[HSE06 hybrid DFT] monoclinic CuAg₃Sb₄S₈ in Pm, monoclinic: energy of mixing from CuSbS2 and AgSbS2 in the Pnma structure = 3.797 meV/atom
[r2SCAN meta-GGA] monoclinic Y₃ScIn₄N₈ in Cm, monoclinic, point defect Pb_In (site 3 of 4), on 1 of 8 sublattice sites: lattice constant a = 21.92 Å, lattice constant b = 3.382 Å, lattice constant c = 5.826 Å, mean distance from the doped site to its 6 nearest neighbours = 2.473 Å, change in volume per atom = 1.621 %
[r2SCAN meta-GGA] orthorhombic Ga₃AlN₄ in Pmm2, orthorhombic, neutral point defect V_Ga (site 1 of 2), cell size N_atoms = 32: net spin moment of the cell = 3 μB, largest spin moment on one atom = 0.590 μB
[PBEsol+DMFT] orthorhombic Y₂Co₅Ni₅ in Pmmm, orthorhombic, point defect Pt_Co (next to 3 Co and 5 Ni), on 1 of 10 sublattice sites: largest lasting moment of a d shell in the paramagnet = 0.768 μB, largest instantaneous moment of a d shell = 1.587 μB
[DFT (PBEsol)] tetragonal VCo₂Ga₃ in P4/mmm, tetragonal, (110) surface, 7.9 Å thick layer: computed band gap = 0.00 eV
[r2SCAN+D3(BJ)] double perovskite MgLa₂IrO₆: net magnetic moment = 0.10 μB/atom
[HSE06 hybrid DFT] tetragonal Hf₄NbC₂N₃ in I4mm, tetragonal, neutral point defect Hᵢ, cell size N_atoms = 50: density of states within about 0.4 eV of the Fermi level = 0.235 states/eV per atom
[TASK] orthorhombic ScSe₅ in Cmcm, orthorhombic, point defect S_Se (3-fold site), on 1 of 30 sublattice sites (remark: doubtful: the cells may differ in a second way, such as a distortion that only some of them made, so their differences needn't come from the stated change): density of states within about 0.4 eV of the Fermi level = 0.412 states/eV per atom
[DFT (PBEsol)] orthorhombic FeCo₂PtNi₄ in Pmmm, orthorhombic, neutral point defect Ni_Co, 32-atom supercell, elemental reference states: formation energy = -0.12 eV
[DFT (PBEsol)] monoclinic Sn₃TeSe₃ in P2₁/m, monoclinic: density of states within about 0.4 eV of the Fermi level = 0.389 states/eV per atom
[r2SCAN meta-GGA] rhombohedral MgYSc₂Cu₄ in R-3m, rhombohedral, point defect Fe_Cu (11-fold site), on 1 of 16 sublattice sites: lattice constant a = 4.560 Å, lattice constant c = 23.18 Å, mean distance from the doped site to its 11 nearest neighbours = 2.938 Å, change in volume per atom = -1.256 %
[r2SCAN meta-GGA] hexagonal FrMnBr₃ in P6₃/mmc, hexagonal, point defect Te_Br, on 1 of 18 sublattice sites (remark: not the ground state): net spin moment of the cell = 29 μB, largest spin moment on one atom = 4.597 μB
[MS-B86bl] tetragonal RhPd₅ in P4/mmm, tetragonal, (101) surface, 5.3 Å thick layer: density of states within about 0.2 eV of the Fermi level = 1.973 states/eV per atom
[PET-MAD-S 1.6 (machine-learned potential)] Pd4BiP in Cm: bulk modulus = 116 GPa
[PBEsol+DMFT] tetragonal Fe₄Ir in I4/m, tetragonal, (110) surface, 9.1 Å thick layer: largest lasting moment of a d shell in the paramagnet = 2.721 μB, largest instantaneous moment of a d shell = 2.888 μB
[r2SCAN+rVV10] trigonal Hf₂TaS₄Se₂ in P-3m1, trigonal, point defect Te_S (site 1 of 2), 25% Te doping: density of states within about 0.4 eV of the Fermi level = 0.329 states/eV per atom
[DFT (PBEsol)] monoclinic Au₈Ag₂InSn in C2/m, monoclinic: volume = 17.7 Å³/atom
[r2SCAN meta-GGA] cubic Co₄N in Pm-3m, cubic, point defect Cd_Co (12-fold site), on 1 of 32 sublattice sites: lattice constant a = 3.718 Å, mean distance from the doped site to its 12 nearest neighbours = 2.726 Å, change in volume per atom = 1.006 %
[HSE06 hybrid DFT] tetragonal SrLaSi₄ in I-4m2, tetragonal: density of states within about 0.2 eV of the Fermi level = 0.254 states/eV per atom
[r2SCAN meta-GGA] monoclinic Pt₂AuAg₈ in C2/m, monoclinic, (100) surface, 21.0 Å thick layer: mean distance to the nearest neighbour = 2.796 Å, distance between the film's outermost nuclei = 20.17 Å, shortest distance between two atoms = 2.671 Å
[SevenNet-0 (machine-learned potential)] orthorhombic TiMo₅PtAl in Pmm2, orthorhombic, neutral point defect Pt_Ti, 32-atom supercell, elemental reference states: formation energy = 0.99 eV
[r2SCAN meta-GGA] Y2PdAu3Ga4 in P-4m2, neutral Pd interstitial, 30-atom cell, from the pure elements: formation energy = 0.59 eV
[r2SCAN meta-GGA] orthorhombic BaIrP in Cmce, orthorhombic, (010) surface, 7.7 Å thick layer: surface energy = 1.34 J/m2
[MACE-MPA-0 (machine-learned potential)] tetragonal Hf₄RuRh in P4/mmm, tetragonal: volume = 18.7 Å³/atom